Simulation summary

InGaSSe, sheet; PBEsol+D3; ionization potential: 5.8 eV